According to HSE06 hybrid DFT, the Nb(Hf)–Sc(Hf) center in monoclinic HfO2 in P21/c (remark: shallow levels aren't counted) has a most positive stable net charge of 1 e and a lowest stable net charge of -2 e.